DFT results

Task: estimate the r²SCAN+rVV10 result for a surface O atom (bonded to 3 La, and to In of the adsorbate; 0.8 Å below the adsorbate-free surface's top heavy atom) beside the adsorbed product of the step O-H* + InMe3 → O-InMe2* + CH4 on hydroxylated (0001) surface of hexagonal La2O3 with 10.0 OH groups per nm² (at a coverage of 0.83/nm²) (remark: one of several forms of this termination; the surface is metastable, as it has a lower form; the product may have lower forms).
Answer: minimum bond distance r_min(O–La) 2.43 angstrom, longest O–La bond 2.50 angstrom and O(surface)-In(adsorbate) bond distance 2.11 angstrom